Calculated properties

Formula; Space group; System; Method; Remark; Result
clean (101) facet of anatase-phase TiO2; -; ordered monolayer of the sulfonic acid C18H38O3S (R-SO3H → RSO3* + H*, R = octadecyl, H* on a surface anion), 2.58 molecules per nm², 1 per cell; rev-vdW-DF2; "this kind of calculation missed its lab check; such tilts were far too large"; tilt of the tails from the surface normal 63 degrees
amorphous HfO2 with 6.7 OH/nm²; -; "reaction toluidine → toluidine* (which only swaps a proton with the surface; toluidine = p-toluidine), 1.19 nm² cell"; r²SCAN+rVV10; one patch of a glass that a learned potential made; "H-O distance at the transition state (a bond that the reaction forms) 0.99 Å; N-Hf distance at the transition state (a bond that the reaction forms) 2.24 Å; N-H distance at the transition state (a bond that the reaction breaks) 2.13 Å; lower bound on the transition state's imaginary frequency 407 cm-1; zero-point correction to the transition-state energy (relative to the separated reactants) 0.02 eV"
gas-phase reaction CH3NC(CH3)NCH2 → CH3C(N)NCH2 + CH3; -; -; rev-vdW-DF2//PBE0-D3(BJ); not checked against measurements; reaction enthalpy at 298 K 317.9 kJ/mol
rhombohedral IGZO; R3m, #160; Be atom occupying a Zn lattice site; DD-RSH-CAM; "a charge may not be stable; the host's gap may be too wide"; "transition level above valence band (+4/+3) 0.08 eV; transition level below conduction band (+4/+3) 4.38 eV"
W(100) with one W atom 1.5 Å below the surface replaced by Hf; -; -; r²SCAN+rVV10 on rescaled rev-vdW-DF2 geometries; the same calculation in rev-vdW-DF2 missed its lab check on pure metals; "substitution energy (Hf taken from solid Hf, W returned to solid W) 0.15 eV; segregation energy (from the like site 4.6 Å deep, negative if this site is favored) -0.04 eV"
reaction Ru(Me-amd)2(CO)2* + O* → Ru(Me-amd)(CO)2* + CH3NC(CH3)(O)NCH3* on Ru(10-11); -; Me-amd: N,N'-dimethylacetamidinate; RPBE//rev-vdW-DF2; this method puts whole depositions too far uphill; reaction energy (each species adsorbed separately) -0.22 eV
O on N's site in a stack of orthorhombic Hf0.5Zr0.5O2 between TiN(111) electrodes with 5.6 more O per nm²; -; 1.1 Å inside the electrode from interface 1, at a site bonded to 6 Ti, 6.3×10¹³ per cm²; LAK; "one site in one model; the oxide holds a little charge at the Fermi level; only its sign was checked against measurements"; shift of the electron barrier (positive if the effective work function rises) 0.00 eV
the reaction HCOOH* → HCOO* + H* on Mo(110) precovered with 2.7 CH2CHCH2 per nm²; -; 1.12 nm² cell; RPBE//rev-vdW-DF2; the barrier may be too high, as the path starts above the reactants' lowest state; "activation barrier from the adsorbed reactant 0.26 eV; reverse activation barrier from the separately adsorbed products 1.61 eV; energy of the transition state less that on the clean surface, both relative to the gas 0.13 eV"